Within PET-OMat-S (machine-learned potential), GaAlN2 [#160] (under uniaxial strain of -1% in the [11-20] direction) is found to have a strain-induced change in total energy of 1.003 meV per atom and a σ (uniaxial, tension positive) of -2.971 GPa.
Within HSE06+D3(BJ), Al2S2Se [#12] is found to have a B0 of 43 GPa.
Within DFT-PBEsol, InGa4N5 [R3m] is found to have a single-crystal elastic constant C13 of 87.84 GPa, a single-crystal elastic constant C33 of 365.0 GPa, a single-crystal elastic constant C44 of 73.36 GPa, a ν (Hill average) of 0.282, a HV (empirical estimate) of 13.32 GPa and a speed of sound (longitudinal, polycrystalline) of 6.771 km s⁻¹.
SrMg6In2 [#123] was studied in hybrid DFT (HSE06), where its calculated band-gap energy equals 0.00 eV.
Within BLYP, Cu6Si2N [#225] (remark: doubtful: it includes the strain energy of another functional's geometry) is found to have an enthalpy of formation of 0.38 eV atom⁻¹.
Within DFT (LDA), PbGe2Si5 [#8] is found to have a density of states N(E) averaged over approximately EF ± 0.2 eV of 0.041 states/eV per atom.
WMo3SSe7 [#156] was studied in HSE06+D3(BJ), where its calculated Eg^dir equals 1.419 eV.
Mg2SiO4 [Fd-3m] (+1.5% uniaxial strain along [111]) was studied in GAM, where its strain-induced change in total energy equals 1.857 meV per atom and its σ (uniaxial, tension positive) equals 4.674 GPa.
FrLiHgTeSe [#20] was studied in DFT-PBEsol, where its atomic volume equals 30.9 Å³ per atom.
B19 MoRh [Pmma] (-1.2% uniaxial strain along [010]) was studied in DFT-PBEsol, where its longest center-to-vertex distance in the Rh coordination polyhedron equals 2.754 Å and its mean lateral strain ε_lat equals 0.260 %.
Zn2Sn2As3Sb [#5] ((001) biaxial strain, ε = -2.4%) was studied in mBJ, where its calculated Eg^dir equals 0.548 eV.
LaNi3Cu2 [#191] ((0001) biaxial strain, ε = +1.2%) was studied in hybrid DFT (HSE06), where its calculated band-gap energy equals 0.00 eV. In the lab, unstrained LaNi3Cu2 (Haucke compound, P6/mmm) shows a band gap of 0 eV (a metal, no gap).